{"formula": "C28H22Cl2CuN6O2S2", "sg": "P-1", "xc": "r2SCAN+rVV10", "field gradient Vzz (Cu) [×10²¹ V/m²]": -4.54, "field gradient's asymmetry (Cu)": 0.22, "quadrupole coupling size (Cu) [MHz]": 24.2, "highest NQR line (Cu) [MHz]": 12.2, "field gradient Vzz (O) [×10²¹ V/m²]": -8.41, "field gradient's asymmetry (O)": 0.95}
{"formula": "BaLa4Mg5", "sg": "P4/mmm, no. 123", "xc": "r²SCAN", "plasma frequency [eV]": 2.88, "rms Fermi velocity [×10⁵ m/s]": 3.39, "resistivity times mean free path [×10⁻¹⁶ Ω m²]": 23.4, "lowest plasma frequency [eV]": 2.79, "highest plasma frequency [eV]": 2.93, "resistivity times mean free path along best axis [×10⁻¹⁶ Ω m²]": 21.4}
{"formula": "Hf2BiP", "sg": "P63/mmc", "xc": "r²SCAN", "electrons per atom (filled shells, P 3p)": 3.7, "band centre from the Fermi level (filled shells, P 3p) [eV]": -4.52}
{"formula": "V6Mn5Fe", "sg": "Immm, no. 71", "xc": "r²SCAN", "states at the Fermi level per eV per atom of its element (V 3d)": 0.69, "states at the Fermi level per eV per atom of its element (Mn 3d)": 0.31, "states at the Fermi level per eV per atom of its element (Fe 3d)": 0.23}
{"formula": "Sc3Au", "sg": "Pnma", "xc": "r²SCAN", "mean Bader basin volume (Sc) [Å³]": 14.6, "mean Bader basin volume (Au) [Å³]": 39.7}
{"formula": "BaPd3Bi2", "sg": "C2/m, no. 12", "xc": "r²SCAN", "states at the Fermi level per eV per atom of its element (Ba 5d)": 0.37, "states at the Fermi level per eV per atom of its element (Pd 4d)": 0.36, "states at the Fermi level per eV per atom of its element (Bi 6s)": 0.031, "states at the Fermi level per eV per atom of its element (Bi 6p)": 0.59}
{"formula": "Fe3Ni2Pd2", "sg": "Cmmm, no. 65", "xc": "r²SCAN", "reflectance (450 nm) [%]": 61, "reflectance (550 nm) [%]": 63, "reflectance (633 nm) [%]": 63, "reflectance (650 nm) [%]": 64}
{"formula": "NaYPuCl6", "sg": "P-31c, no. 163", "xc": "r2SCAN+U", "computed band gap [eV]": 0.8}
{"formula": "Ba3Fe2RuO9", "sg": "P63mc, no. 186", "case": "99Ru nuclear gamma resonance (NGR) spectrum", "xc": "r²SCAN", "isomer shift against Ru metal (Ru) [mm/s]": 0.20, "quadrupole coupling (Ru) [mm/s]": -0.40, "field gradient Vzz (Ru) [×10²¹ V/m²]": -5.16, "field gradient's asymmetry (Ru)": 0.00}
{"formula": "Na2SnS3·7H2O", "sg": "P-1", "xc": "r2SCAN+rVV10", "mean Bader basin volume (Na) [Å³]": 8.4, "mean Bader basin volume (Sn) [Å³]": 18.9, "mean Bader basin volume (O) [Å³]": 20.1, "mean Bader basin volume (H) [Å³]": 2.4, "mean Bader basin volume (S) [Å³]": 34.4}
{"formula": "LiFeSi2O6", "sg": "P21/c, no. 14", "xc": "r2SCAN+U", "electron mass (along c) [m_e]": 10}
{"formula": "TlAgSnS3", "sg": "Pnma, no. 62", "case": "119Sn nuclear gamma resonance (NGR) spectrum", "xc": "r²SCAN", "isomer shift against CaSnO3 or SnO2 (Sn) [mm/s]": 1.22, "quadrupole splitting (Sn) [mm/s]": 0.55, "field gradient Vzz (Sn) [×10²¹ V/m²]": -6.42, "field gradient's asymmetry (Sn)": 0.40}
{"formula": "CuFeI2Br2", "sg": "P1", "xc": "r2SCAN+U+rVV10", "sizes of spin moments (with spin-orbit coupling, Fe) [μB]": 3.75}
{"formula": "BaMoF6", "sg": "R-3, no. 148", "xc": "r2SCAN+U", "magnetisation [T]": 0.16}
{"formula": "Sm4Si2O7S3", "sg": "I41/amd, no. 141", "xc": "r²SCAN", "electron density of states mass [m_e]": 2.5, "effective density of conduction states at 300 K [per cm³]": 9.8e+19, "distance to the next conduction band [eV]": 0.12, "hole mass [m_e]": 11, "hole density of states mass [m_e]": 8.9, "effective density of valence states at 300 K [per cm³]": 6.6e+20}
{"formula": "MnZr4(PO4)6", "sg": "R-3, no. 148", "xc": "r2SCAN+U", "other spins edge below the valence band top [eV]": 0.01, "other spins edge above the conduction band bottom [eV]": 0.27}